First-principles data

[DFT (PBE)] Al₂Ti₅C₃ MAX phase, +1% [0001] uniaxial strain: electronic density of states near the Fermi level (within about 0.2 eV) = 0.324 states/eV per atom, E_strained − E_unstrained = 1.104 meV atom⁻¹, tension-positive uniaxial stress = 2.585 GPa